## Rb4CaCe3S8 in R-3m
r2SCAN+rVV10 results
magnetic moment: 0.12 Bohr magnetons per atom

## SrAg4Br8 in R-3m
r2SCAN+rVV10 results
magnetic moment: 0.15 Bohr magnetons per atom

## Cs2WBr2F4 in I4/mmm
r2SCAN+U+rVV10 results
magnetic moment: 0.00 Bohr magnetons per atom

## Tl9GdSe6 in I4/m
r2SCAN+rVV10 results
magnetic moment: 0.44 Bohr magnetons per atom

## Ni2CrSe4 in Imma
r²SCAN results
magnetic moment: 0.34 Bohr magnetons per atom

## LiCa4F10 in C2/m
r²SCAN results
magnetic moment: 0.07 Bohr magnetons per atom

## Ta5Te8 in C2/m
r2SCAN+rVV10 results
magnetic moment: 0.11 Bohr magnetons per atom

## BaCoP2O7 in P21/c
r2SCAN+U results
magnetic moment: 0.00 Bohr magnetons per atom